Simulation summary

- CdZnO2 in Cmmm, #65: MACE-MPA-0 (machine-learned potential) V/N 15 Å³ per atom